{"compound": "gas-phase reaction Zn(OtBu)2 + H2S → Zn(OtBu)(SH) + tBuOH", "method": "ωB97M(2)//PBE0-D3(BJ)", "remark": "not checked against measurements; the reactants first form a complex; the barrier from the reactants' complex may be much higher", "activation enthalpy at 298 K (one step, from separated reactants) [kJ/mol]": -13.8}
{"compound": "YNi₂Si₂", "space_group": "I4/mmm", "system": "r2SCAN-relaxed structure", "method": "PBEsol + Boltzmann transport with a constant relaxation time", "remark": "the same calculation in r2SCAN missed its lab check on Hall coefficients for a constant mean free path; the mean Hall coefficient's sign depends on the scattering that is assumed", "ordinary weak-field Hall coefficient at 295 K (negative if electron-like) (field along a) [×10⁻¹⁰ m³/C]": 1.42, "ordinary weak-field Hall coefficient at 295 K (negative if electron-like) (field along c) [×10⁻¹⁰ m³/C]": -1.48, "ordinary weak-field Hall coefficient at 295 K (negative if electron-like) (averaged over directions) [×10⁻¹⁰ m³/C]": 0.455}
{"compound": "monoclinic (P21/c) ZrO2 with Al on 6.25% of the cation sites and compensating vacancies on 1.56% of the O sites", "system": "clamped to the polar phase's (001) plane at 0% biaxial strain, in its own lowest orientation, one quasi-random Zr30Al2O63 cell", "method": "DFT-PBEsol", "remark": "not checked against measurements", "shortest edge of the pseudocubic cell [Å]": 5.033, "middle edge of the pseudocubic cell [Å]": 5.241, "longest edge of the pseudocubic cell [Å]": 5.284}
{"compound": "amorphous SiO2 with 4.1 OH per nm²", "system": "reaction O-H* + SiH(NMe2)3 → O-Si(NMe2)3* + H2 (SiH(NMe2)3 = tris(dimethylamino)silane), 1.45 nm² cell, gas at 10 Pa", "method": "transition-state theory on rev-vdW-DF2//r2SCAN+rVV10", "remark": "this method missed its lab check on sticking probabilities; one patch of a glass that a learned potential made; the slab has a lower form; with estimated vibrations", "log10 of the rate constant of the reaction from the adsorbed state in s⁻¹ (250 °C)": -1.9}
{"compound": "splitting of CH₃CO* into co-products CH₃* and CO* on the (211) face of rhodium", "method": "harmonic transition-state theory on rev-vdW-DF2", "remark": "this method missed its lab check on barriers", "log10 of the forward rate constant in s⁻¹ (200 °C)": 4.9, "log10 of the forward rate constant in s⁻¹ (300 °C)": 6.3, "log10 of the forward rate constant in s⁻¹ (400 °C)": 7.3, "log10 of the backward rate constant in s⁻¹ (300 °C, per site at unit coverages)": -0.1}
{"compound": "a-Si₃N₄ surface model with 4.3 NH₂ sites and 4.3 NH sites per nm²", "system": "etch step (*N)3SiF + HF(g) + H2O(g) → (*N)2SiF2 + *NH + H2O(g) (HF breaking the Si-N back bond, with H2O as the proton's relay), Si site with initial bond lengths Si-F 1.61 Å and Si-N 1.74, 1.74, 1.75 Å, breaking the 1.74 Å bond, 1.16 nm² cell", "method": "HSE06-D3(BJ)//r2SCAN+rVV10 with a ωB97M-V cluster correction", "remark": "not checked against measurements; one patch of a glass that a learned potential made; one site of one small amorphous model; the surface is metastable, as it has a lower form", "co-adsorption energy of both molecules before reaction (negative if bound) [eV]": -1.18}
{"compound": "Ti", "space_group": "P6₃/mmc", "system": "N–vacancy complex, exposed to N₂ gas at 1 bar, equilibrium vacancy population, compound formation suppressed", "method": "r2SCAN+rVV10 on rescaled r2SCAN geometries", "remark": "not checked against measurements; a site further from the vacancy may bind it more; beyond the dilute limit, so only a formal value", "log10 of the solubility in N atoms per host atom (100 °C)": 20.9, "log10 of the solubility in N atoms per host atom (400 °C)": 9.9, "log10 of the solubility in N atoms per host atom (800 °C)": 4.9}
{"compound": "amorphous In-Ga-Zn-O (In:Ga:Zn = 3:1:2)", "system": "O atom (bonded to 1 In and 3 Zn at 1.89 to 2.30 Å), quenched, defect-free, sample ID 2", "method": "DFT-r2SCAN", "remark": "such values missed their lab check; a learned potential made the glass", "quadrupole coupling C_Q of ¹⁷O [MHz]": 2.05, "field-gradient asymmetry η": 0.12}
{"compound": "gas-phase reaction BH2Br → BH + HBr", "method": "CCSD(T)//PBE0-D3(BJ)", "remark": "not checked against measurements", "reaction enthalpy at 298 K [kJ/mol]": 413.2}
{"compound": "zinc blende GaAs", "space_group": "F4̄3m", "system": "gallium self-interstitial, charge +1, atom: As with 5 Ga at 2.46 to 2.88 Å, 2.9 Å from the defect", "method": "r2SCAN ΔSCF", "remark": "such values missed their lab check; one k-point can split like atoms by about 0.3 eV", "core-level As 3d binding-energy shift (relative to the perfect crystal) [eV]": 0.28, "initial-state part of the As 3d shift (relative to the perfect crystal) [eV]": 0.39, "final-state (screening) part of the As 3d shift (relative to the perfect crystal) [eV]": -0.11}
{"compound": "amorphous In-Ga-Zn-O (In:Ga:Zn = 1:2:1)", "system": "O atom (bonded to 2 In and 1 Zn at 1.93 to 2.20 Å), quenched, defect-free, sample ID 1", "method": "HSE06 on r2SCAN geometries", "remark": "such values missed their lab check; a learned potential made the glass", "quadrupole coupling C_Q of ¹⁷O [MHz]": 5.84}
{"compound": "clean NiSi(010) (Pnma setting, b the shortest axis)", "system": "C atom (in CF2; bonded to 2 F, and to 2 Si of the surface) of reacted CF3 (split into CF2 (on Si) and F (on Si)), at a coverage of 0.89/nm²", "method": "r2SCAN ΔSCF on r2SCAN+rVV10 geometries", "remark": "its lab check passed, but had no case like this; the thin slab distorts; the surface is metastable, as it has a lower form; other products may be lower", "core-level C 1s binding energy (from the Fermi level, calibrated to one measured line) [eV]": 286.90}
{"compound": "P-doped amorphous SiO2 (PSG) with eight Si atoms for every P atom (simulation cell Si₃₂P₄O₇₄)", "system": "reaction Si-O + HF → Si-F + H-O of one molecule with one Si-O bond, lowest value found among bonds of this type", "method": "r2SCAN on r2SCAN+rVV10 geometries", "remark": "barely checked against measurements; the glass is a bond-switching model; probably about 0.2 eV too low, to judge by coupled cluster on molecules; the molecule may have easier ways to react", "transition-state energy (relative to the free gas and the empty glass) [eV]": 0.55}
{"compound": "Mo", "space_group": "Im-3m", "system": "C trapped at a vacancy, C next to 5 Mo, including the vacancy's formation, C taken from CH4 with release of H2", "method": "RPBE on rescaled r2SCAN geometries", "remark": "not checked against measurements", "solution energy (without zero-point energy) [eV]": 3.98, "solution energy (with zero-point energy from r2SCAN) [eV]": 3.43}
{"compound": "gas-phase dissociation SiH2(OEt) → SiH(OEt) + H", "method": "B2GP-PLYP-D3(BJ)//ωB97X-D3(BJ)", "remark": "not checked against measurements", "bond dissociation energy at 0 K [eV]": 2.31}
{"compound": "monoclinic ZrO₂", "space_group": "P2₁/c", "system": "complex of substitutional carbon on the oxygen site and substitutional aluminum on the zirconium site, charge +3, at a 3-fold site of O, C1 symmetry, local vibrational mode: the 2nd highest of 3, mainly a stretch of O-C", "method": "PBEsol at r2SCAN's lattice", "remark": "its lab check passed, but had no case like this", "harmonic wavenumber [cm-1]": 1276}